Computed values

formula	space group	system	method	remark	result
amorphous In-Ga-Zn-O (In:Ga:Zn = 1:4:1)	-	O atom (neighbours Ga at 1.89 Å (which has 4 O), Ga at 1.96 Å (4 O), Ga at 1.98 Å (4 O), Zn at 2.19 Å (4 O); 3.83 Å from the defect) at an O vacancy (charge +2; the missing O was bonded to 3 Ga; nearest metals Ga at 2.4 Å, Ga at 2.8 Å, Ga at 2.9 Å, Ga at 3.2 Å and Ga at 3.3 Å)	r²SCAN with a full core hole	such values missed their lab check; a learned potential made the glass; includes a lasting rearrangement of the glass	O K-edge NEXAFS onset shift referenced to the same atom without the defect 0.17 eV; change in oxygen K-edge X-ray absorption centroid energy from that of the same atom without the defect -0.26 eV
hydroxylated α-Al2O3(0001), with 15.3 bridging OH per nm²	-	surface O atom (bonded to H and 2 Al, and to In of the adsorbate; donating 2 H bonds to O; level with the adsorbate-free surface's top heavy atom; one of 3 alike) beside intact adsorbed InI3, coverage 0.73 per nm²	r²SCAN ΔSCF on r²SCAN+rVV10 geometries	its lab check passed, but had no case like this	O 1s core-level binding energy (CLBE, from the surface's pre-adsorption vacuum level, aligned to one measured peak) 535.81 eV; O 1s CLS relative to the substrate component 1.57 eV; initial-state contribution to the O 1s core-level shift relative to the substrate peak 1.29 eV; core-hole screening contribution to the O 1s BE shift relative to the substrate signal 0.28 eV
single silicon adatom on a bare TiC(100) surface	-	-	transition-state theory on RPBE with r²SCAN+rVV10's prefactor	the same calculation in r2SCAN+rVV10 missed its lab check on barriers	per-path rate constant for hopping in the lowest-barrier direction at 25 °C 1.9e+09 s⁻¹; per-path rate constant for hopping in the lowest-barrier direction at 100 °C 7.7e+09 s⁻¹; per-path rate constant for hopping in the lowest-barrier direction at 250 °C 3.9e+10 s⁻¹; per-path rate constant for hopping in the lowest-barrier direction at 400 °C 9.7e+10 s⁻¹
magnesium aluminum oxide spinel	-	P substituting for Mg, with the pure elements as reservoirs	HSE06	not checked against measurements	formation energy ΔE_f with the Fermi level at the center of the bandgap 4.43 eV; ground-state defect charge for E_F − E_V = E_g/2 3 e; E_form at the VBM (q = +3) -6.35 eV; E_form at the VBM (q = +1) 2.51 eV; E_form at the VBM (q = 0) 7.79 eV; E_form at the VBM (q = -1) 13.27 eV
amorphous In-Ga mixed oxide with a molar In-to-Ga ratio of 1:2	-	O atom (bonded to 2 In and 1 Ga; 3.43 Å from the defect) at an O vacancy holding two H (charge 0; as two H on metals; the missing O was bonded to 1 In and 2 Ga; nearest metals Ga at 2.0 Å, Ga at 2.2 Å, In at 2.3 Å, Ga at 2.8 Å and Ga at 3.5 Å)	r²SCAN	such values missed their lab check; a learned potential made the glass	¹⁷O quadrupole coupling constant (C_Q) 4.67 MHz; asymmetry parameter η of the electric field gradient tensor 0.33
Cl/W(110) at a coverage of 7.1 atoms/nm²	-	recoil ejection of WCl from the surface, kick along the outward normal to the group WCl as a whole with ligands that it shared with its neighbours, which has 10 W-W, 1 W-Cl and 2 Cl-W bonds to the surface and whose W lies 1.93 Å below the highest atom, 0.85 nm² cell at 0 K, one trajectory after a recoil of 12.68 eV	r²SCAN molecular dynamics	-	normal kinetic energy of WCl at 176.33 fs 1.07 eV; normal kinetic energy of WCl at 241.58 fs 0.48 eV; normal kinetic energy of WCl at 330.89 fs 0.27 eV
hexagonal lanthana	-	Sr substituting for La neighboring a H interstitial defect, charge 0, atom: Sr with 7 O at 2.35 to 2.97 Å and 1 H at 2.36 Å, part of the defect	HSE06 ΔSCF on r²SCAN geometries	such values missed their lab check, which had only other elements	Sr 3d core-level binding energy shift relative to substitutional Sr on the La site in charge state -1 0.12 eV
β-gallium(III) oxide	-	Si interstitial defect, charge +4, no free-carrier scattering, 1e20 defects/cm³, averaged over directions	PBEsol (partly with r²SCAN force constants) + T-matrix and Boltzmann transport	the same calculation in r2SCAN missed its lab check on dopants that give free carriers; the defect's scattering is probably a little low; rough, as a distortion around the defect is nearly unstable	phonon thermal conductivity at 300 K with mean free paths limited to 20 nm by boundary scattering 3.89 W/m-K; phonon thermal conductivity at 300 K with mean free paths limited to 100 nm by boundary scattering 5.23 W/m-K; phonon thermal conductivity at 300 K with mean free paths limited to 1000 nm by boundary scattering 6.95 W/m-K
HfZrO4	P-1	Br on O's site, an ordered alloy, on the 2i site with 1 Hf + 2 Zr + 1 O neighbours at a mean 2.20 Å	DD-RSH-CAM	-	closest bromine–oxygen distance, charge state +3 1.94 Å; distance of the Br atom from the lattice site, charge +3 1.64 Å
fluorinated monoclinic HfO2(001), with 7.6 bridging F per nm²	-	Cl atom (bonded to Al) of intact adsorbed AlCl3, coverage 0.95 per nm²	r²SCAN+rVV10	one of several forms of this termination; the surface is metastable, as it has a lower form	r(Cl-Al) 2.09 Å; vertical distance above the highest heavy atom of the adsorbate-free surface 2.8 Å
V₂N (divanadium nitride)	P3̄1m	O interstitial defect, under 1 bar each of H2O and H2, if no compound forms	PBEsol on rescaled r²SCAN geometries	not checked against measurements	base-10 logarithm of the solid solubility of oxygen at 100 °C in atoms per matrix atom -3.6; base-10 logarithm of the solid solubility of oxygen at 400 °C in atoms per matrix atom -3.0; base-10 logarithm of the solid solubility of oxygen at 800 °C in atoms per matrix atom -2.6
zinc-blende SiGe	F-43m	Sn on Ge's site next to a vacancy of Si, an ordered alloy, charge 0, spin 1, about C3v symmetry, nucleus: Ge with 4 Si at 2.39 to 2.41 Å, 4.01 Å from the atom with the most spin, mean of 6 alike	DD-PBE0 on HSE06 geometries	the ground state is unsure; probably depends on the cell's size; the isotropic part lacks core polarization	⁷³Ge Fermi contact hyperfine interaction -1.86 MHz; ⁷³Ge dipolar hyperfine constant T (A∥ = a_iso + 2T) -0.86 MHz
Ge vacancy near the interface of coherently strained Si₀.₅Ge₀.₅ on a Si(001) substrate	-	2.1 Å into the Si0.5Ge0.5 from interface 1, at a site bonded to 4 Si	HSE06	one site in one model	total spin moment in charge state -2 0.00 μB; d_min(Si–Si) across the vacancy, q = -2 2.52 Å
hydroxylated wurtzite ZnO(101̄0) (OH_t 3.0 nm⁻², OH_br 3.0 nm⁻², H₂O 3.0 nm⁻²)	-	Mo atom (in F6Mo; bonded to 6 F, and to O of the surface) of reacted MoF6 (turned into F6MoO (with O from the slab, on Zn)), coverage 0.75 per nm²	PBEsol ΔSCF on r²SCAN+rVV10 geometries	not checked against measurements; other products may be lower; less sure, as electrons probably drifted into a level that the hole pulls down; less sure for a transition metal in a compound	XPS chemical shift of Mo 3d5/2 vs. Mo bonded to 6 F in MoF₆(g) -4.95 eV
vacant O site near the interface of orthorhombic-phase HfO₂(100) on amorphous SiO₂	-	3.3 Å into the amorphous SiO2 from interface 2, at a site bonded to 2 Si	HSE06	one site in one model	total spin moment in charge state +2 0.00 μB; d_min(Si–Si) across the vacancy, q = +2 4.74 Å
H₂O adsorbed on the Si/Ti termination of Ti₅Si₃(0001)	-	-	r²SCAN+rVV10//rev-vdW-DF2	the same calculation in rev-vdW-DF2 missed its lab check; run without spin, with rev-vdW-DF2's change with spin added; the program warned about an electronic state	E_ad (negative = bound) -1.03 eV
a shorted capacitor of polar (Pca21) Hf0.5Zr0.5O2 (001) between O-ended IrO2(100) electrodes	-	8 cation planes thick, ordered alloy, rutile IrO2 strained to fit the film, abrupt single-domain model, polarization counted from cubic fluorite, with 1/2 O removed for each outermost cation at its top interface, at the bottom electrode	LDA on r²SCAN+rVV10 geometries	the same calculation in r2SCAN+rVV10 missed its lab check; an electrode reconstructed; includes any change in the interface's bonding	change in electron Schottky barrier height on polarization reversal (P away from minus toward the electrode) 2.03 eV
Ru (ruthenium metal)	P6₃/mmc	periodically ordered alloy containing 1 In_Ru per 16 Ru lattice sites, neutral Ru15In cell of symmetry P-6m2	r²SCAN	-	average cell edge a reduced to the host unit cell 2.725 Å; average lattice parameter c referred to the host unit cell 4.313 Å
reaction Ir(cod)(Cp)* → Ir(cod)* + (Cp)* on Ir(211)	-	cod: 1,5-cyclooctadiene	rev-vdW-DF2	this method missed its lab check; the path may rise further; only an estimate, as no saddle converged	transition-state level on the energy profile, with the gas-phase reactant as zero -2.64 eV
lone H₂O molecule on free-standing monolayer h-BN with a 13-atom three-ring hole centred on one B, each of its 9 rim atoms carrying one H	-	-	rev-vdW-DF2 on r²SCAN+rVV10 geometries	r2SCAN+rVV10 missed its lab check on the few such cases measured; partly strain, at r2SCAN+rVV10's lattice constant	permeation barrier from the physisorbed state 0.013 eV
gas-phase dissociation Co(CO)2(NO)(NMe3) → Co(CO)2(NMe3) + NO	-	-	PBE0-D3(BJ)//ωB97X-D3(BJ)	not checked against measurements	bond dissociation energy (BDE) at 0 K 2.02 eV
N_O point defect close to the interface of amorphous Al₂O₃ on amorphous InGa₃Zn₂O₈	-	2.5 Å into the amorphous InGa3Zn2O8 from interface 1	HSE06	one site in one model; a metastable level; the glass itself may hold the carrier; includes a wider rearrangement of the stack; an unsure charge correction; this method missed its lab check	thermodynamic charge-state transition energy (+5/+4) measured from the valence band top of amorphous InGa₃Zn₂O₈ 2.81 eV; thermodynamic charge-state transition energy (+4/+3) measured from the valence band top of amorphous InGa₃Zn₂O₈ 2.39 eV; thermodynamic charge-state transition energy (+3/+2) measured from the valence band top of amorphous InGa₃Zn₂O₈ 1.98 eV; thermodynamic charge-state transition energy (+2/+1) measured from the valence band top of amorphous InGa₃Zn₂O₈ 2.47 eV
reaction Co(acac)2* → Co(CH3C(O)CHC(CH2)O)(acac)* + H* on Si-terminated CoSi2(111) precovered with 8.1 H per nm²	-	1.49 nm² cell, acac: acetylacetonate	optB88-vdW//rev-vdW-DF2	the same calculation in rev-vdW-DF2 missed its lab check on clean surfaces' barriers; the layer has a lower arrangement that the search missed	energy barrier for the surface reaction from the adsorbed initial state 0.58 eV; transition-state level on the energy profile, with the gas-phase reactant as zero -1.68 eV; difference in gas-referenced transition-state energy between the covered and clean surfaces (covered − clean) -0.10 eV
amorphous In-Ga mixed oxide with a molar In-to-Ga ratio of 1:5	-	O atom (bonded to 1 In and 2 Ga; to 2 In and 2 Ga without the defect; 2.25 Å from the defect) at an O vacancy (charge +2; the missing O was bonded to 4 Ga; nearest metals Ga at 2.2 Å, Ga at 2.3 Å, Ga at 3.1 Å, Ga at 3.1 Å and Ga at 3.1 Å)	r²SCAN	such values missed their lab check; a learned potential made the glass; includes a lasting rearrangement of the glass	¹⁷O quadrupole coupling constant (C_Q) 5.50 MHz; asymmetry parameter η of the electric field gradient tensor 0.49
amorphous In-Ga-Zn-O (In:Ga:Zn = 2:3:1)	-	defect-free	HSE06 ΔSCF on r²SCAN geometries	such values missed their lab check; a learned potential made the glass	change in the mean O 1s − In 3d binding-energy difference relative to crystalline In₂O₃, highest of 8 quenched samples 0.28 eV; 1-standard-deviation spread of the change in the mean oxygen 1s minus indium 3d binding energy difference over 8 quenched samples 0.09 eV; change in the mean O 1s − Zn 2p binding-energy difference relative to crystalline ZnO, mean over 8 quenched samples -0.23 eV; ΔΔE_B(O 1s − Zn 2p), atom-averaged, relative to crystalline ZnO, lowest of 8 quenched samples -0.44 eV; change in the mean O 1s − Zn 2p binding-energy difference relative to crystalline ZnO, highest of 8 quenched samples -0.06 eV; 1-standard-deviation spread of the change in the mean oxygen 1s minus zinc 2p binding energy difference over 8 quenched samples 0.13 eV
bond scission in adsorbed CH₂C(CH₂)NH₂ yielding CH₂C(CH₂)NH* + H* on the Ni/Si termination of NiSi(010) (Miller indices for b < a < c)	-	-	harmonic transition-state theory on RPBE//rev-vdW-DF2	-	log10 of the forward rate coefficient in s⁻¹ at 200 °C 4.0; log10 of the forward rate coefficient in s⁻¹ at 300 °C 5.5; log10 of the forward rate coefficient in s⁻¹ at 400 °C 6.6; common logarithm of the rate constant of the back reaction in s⁻¹ per site, at 300 °C and unit coverages 3.3
Cl on O's site in amorphous In-Ga-Zn oxide (In:Ga:Zn = 3:2:1)	-	at an O site originally bonded to Ga at 1.86 Å, Ga at 1.95 Å, In at 2.15 Å, Fermi level at the conduction band minimum, against ½Cl2 and ½O2	HSE06	a learned potential made the glass; not checked against measurements; one site in one model; includes a lasting rearrangement of the glass	E_form, charge state +1 0.99 eV
Y/P co-substituted HfO₂ (monoclinic, P21/c) with cation fractions of 6.25% and 6.25%, respectively	-	stress-free, one quasi-random Hf28Y2P2O64 cell	HSE06	-	orientationally averaged static dielectric constant, clamped cell 17.1; minimum principal value of the static relative permittivity tensor at fixed strain 14.4; median principal value of the static relative permittivity tensor, constant strain 16.3; largest principal low-frequency dielectric constant, clamped (fixed strain) 20.5
amorphous Ga-Zn oxide (Ga:Zn = 5:1)	-	Ga atom (with a share of the trapped electrons; neighbours O at 1.94, 1.96 and 1.99 Å; nearest metal Zn at 2.49 Å; 2.6 Å from the defect) at interstitial H (charge -1; as a hydroxyl; nearest metals Ga at 2.4 Å, Ga at 2.5 Å, Ga at 2.5 Å, Ga at 2.6 Å and Zn at 2.6 Å)	r²SCAN	a learned potential made the glass; metals trap two of the electrons; includes a lasting rearrangement of the glass	n_s(defect) − n_s(no defect) within the same atom's sphere 0.15
ZnSe (zinc(II) selenide)	F4̄3m	interstitial Cu at the perfect screw dislocation, Burgers vector 1/2⟨110⟩, line along ⟨110⟩, lowest core structure found, one defect per 16.0 Å of line	r²SCAN	this method missed its lab check in Si; the core shifts or is rebuilt, so it depends on the defects' spacing	E_b to the dislocation (q = +1, E_b > 0 attractive) 1.00 eV
bare cubic TaN(100), distorted	-	surface Ta atom (bonded to 5 N, and to O of the adsorbate; 0.6 Å below the adsorbate-free surface's top heavy atom) beside intact adsorbed SiMe3(OMe), coverage 0.65 per nm²	RPBE ΔSCF on r²SCAN+rVV10 geometries	its lab check passed, but had no case like this; the thin slab distorts; the surface is metastable, as it has a lower form; the slab is probably too thin, so it may be 0.4 eV off; at best metastable, as a reacted form is lower	Ta 4f7/2 CLS relative to the substrate component 0.00 eV
vitreous GeSe₂	-	one H2O molecule, at one cell's lowest site, centred 2.52 Å from the nearest atom of the undisturbed glass, closest contact O to Ge 1.98 Å	rev-vdW-DF2 on r²SCAN+rVV10 geometries	not checked against measurements; a learned potential made the glass; bonds of the glass change	incorporation energy E_inc (free-gas reference, negative means bound) -0.40 eV